DFT results

aqueous reaction of HCl with Si(OH)₃–N(SiH₃)₂ (a molecular model of silicon nitride) to cleave the Si–N linkage, direct reaction with 1 M pre-associated etchant without forming an adduct, 3 extra explicit solvent waters by r²SCAN-D4/SMD//B3LYP-D4 (remark: this method missed its lab check; the change with temperature is unreliable; ωB97M-V's Si-N barriers are far below those from measured etch rates) => log10 of the Eyring rate per bond in s⁻¹ (80 °C, 1 mol/L of preassociated etchant) 2.0
amorphous In-Zn oxide (In:Zn = 5:1), In atom (with a share of the trapped electrons; neighbours O at 2.15, 2.17, 2.24, 2.24 and 2.62 Å; nearest metal In at 2.76 Å; 2.96 Å from the defect) at interstitial H (charge -1; as a hydroxyl; nearest metals In at 2.5 Å, In at 2.6 Å, In at 2.6 Å, In at 2.7 Å and In at 3.0 Å) by r2SCAN meta-GGA (remark: not checked against measurements; a learned potential made the glass; it may ionize in a larger cell; metals trap two of the electrons, and in HSE06 such forms are almost never as stable as charge +1; includes a lasting rearrangement of the glass; without the cell's charged background, about 0.2 eV higher per unit of positive charge; with the core hole its sign may differ) => initial-state In 1s binding-energy shift (relative to its element's mean in the defect-free film) 0.30 eV, initial-state In 1s binding-energy shift (relative to the same atom without the defect) 0.28 eV
cubic scandium trialuminide (Al₃Sc) (Pm-3m), S at a vacancy trap on the Al sublattice, S coordinated by 8 Al and 4 Sc by r2SCAN meta-GGA (remark: not checked against measurements) => binding energy of interstitial S to the vacancy (positive if they attract, without zero-point energy) 2.96 eV, binding energy of interstitial S to the vacancy (positive if they attract, with zero-point energy) 2.96 eV
zircon-type hafnium silicate, (V(O)–V(O)) defect complex, charge 0, atom: Hf with 6 O at 2.10 to 2.30 Å, 2.2 Å from the defect by r2SCAN meta-GGA (remark: the vacancy's electrons may be shared out unevenly) => Bader charge of Hf (ground state) 2.46 e, change in the Bader charge of Hf (from the perfect crystal) -0.28 e